According to DD-PBE0 on HSE06 geometries, a Co substitutional on Si in 4H-SiC in P63mc, hexagonal (4H polytype, charge -1, spin 2, on the hexagonal site of Si, about Cs symmetry, nucleus: C with 4 Si at 1.88 to 1.89 Å, 4.75 Å from the atom with the most spin, mean of 3 alike) (remark: the ground state is unsure) has an isotropic ¹³C hyperfine coupling a of 3.07 MHz, an axial ¹³C hyperfine coupling b (A∥ = a + 2b) of 0.62 MHz and a net spin on the atom (in its Voronoi cell) of 0.019 electrons.